Calculated properties

| Crystal | System | Theory | Shortest Ga–As bond length [Å] | Longest Ga–As bond length [Å] | Substrate–adsorbate bond distance d(Ga–O) [Å] |
|---|---|---|---|---|---|
| pristine GaAs(110) | surface Ga atom (bonded to 3 As, and to O of the adsorbate; 0.5 Å below the adsorbate-free surface's top heavy atom) beside intact adsorbed MeOH, at a coverage of 0.74/nm² | r2SCAN+rVV10 | 2.43 | 2.45 | 2.09 |